We ran rev-vdW-DF2 on Ta(CH<sub>3</sub>)<sub>3</sub>(NH<sub>3</sub>)Cl<sub>2</sub>(ads) on nitrogen-terminated ε-TaN(10-11) (remark: some starts fell apart, so it may be short-lived) and found that its shortest adsorbate-to-substrate Ta–N bond distance is 2.22 Å, its shortest Ta_ads–Ta_surf distance is 2.98 Å, its shortest adsorbate-to-substrate C–Ta bond distance is 2.25 Å, its shortest adsorbate-to-substrate Cl–Ta bond distance is 2.42 Å, its maximum Ta-C bond length within the adsorbate is 2.62 Å and its internal Ta-H bond length of the adsorbate is 2.08 Å.